{"compound": "NaBiHf2O6", "space_group": "C2/m, monoclinic", "method": "hybrid DFT (HSE06)", "volumetric mass density [g cm⁻³]": 6.791, "mean distance to the closest neighbouring atom [angstrom]": 2.046, "lattice constant a [angstrom]": 11.21, "b-axis length [angstrom]": 5.711, "lattice parameter c [angstrom]": 5.674, "interaxial angle β in the conventional cell [degrees]": 112.7}
{"compound": "Sc2Ni4SiGeC2", "space_group": "Amm2", "method": "DFT (r2SCAN)", "volumetric mass density [g cm⁻³]": 5.994, "mean distance to the closest neighbouring atom [angstrom]": 2.020, "lattice constant a [angstrom]": 6.574, "b-axis length [angstrom]": 3.425, "lattice parameter c [angstrom]": 11.06, "d_avg (Ni site to first-shell neighbours) [angstrom]": 1.810}
{"compound": "Co4PtRh3", "space_group": "R3m", "method": "DFT (PBEsol)", "volumetric mass density [g cm⁻³]": 12.36, "mean distance to the closest neighbouring atom [angstrom]": 2.498, "lattice constant a [angstrom]": 2.618, "lattice parameter c [angstrom]": 50.21, "average distance from the Rh site to its 12 nearest neighbors [angstrom]": 2.632}
{"compound": "PbSi4C", "space_group": "P3m1", "method": "r²SCAN+rVV10", "volumetric mass density [g cm⁻³]": 4.952, "mean distance to the closest neighbouring atom [angstrom]": 2.200, "lattice constant a [angstrom]": 3.432, "lattice parameter c [angstrom]": 21.80, "d_avg (Pb site to first-shell neighbours) [angstrom]": 2.595}
{"compound": "Nb4Sn4BiSb3", "space_group": "I4mm, tetragonal", "method": "DFT (r2SCAN)", "volumetric mass density [g cm⁻³]": 8.851, "mean distance to the closest neighbouring atom [angstrom]": 2.917, "lattice constant a [angstrom]": 5.615, "lattice parameter c [angstrom]": 16.91, "average distance from the Sn site to its 8 nearest neighbors [angstrom]": 2.882}
{"compound": "InGa5P3Sb3", "space_group": "P3m1, trigonal", "method": "DFT (r2SCAN)", "volumetric mass density [g cm⁻³]": 5.021, "mean distance to the closest neighbouring atom [angstrom]": 2.479, "lattice constant a [angstrom]": 4.141, "lattice parameter c [angstrom]": 20.52, "average distance from the Ga site to its 4 nearest neighbors [angstrom]": 2.528}
{"compound": "CaPtP6", "space_group": "C2/m, monoclinic", "method": "DFT (r2SCAN)", "volumetric mass density [g cm⁻³]": 4.195, "mean distance to the closest neighbouring atom [angstrom]": 2.338, "lattice constant a [angstrom]": 8.279, "b-axis length [angstrom]": 7.784, "lattice parameter c [angstrom]": 6.134, "interaxial angle β in the conventional cell [degrees]": 122.5}
{"compound": "cubic antiperovskite Ba3SnO", "system": "+2.4% biaxial strain in the (110) plane", "method": "DFT (r2SCAN)", "volumetric mass density [g cm⁻³]": 5.364, "mean distance to the closest neighbouring atom [angstrom]": 2.973, "shortest bond length from Sn to its first coordination sphere [angstrom]": 3.818, "d_max from Sn to its first coordination shell [angstrom]": 3.959, "strain component in the direction normal to (110) [%]": -1.234}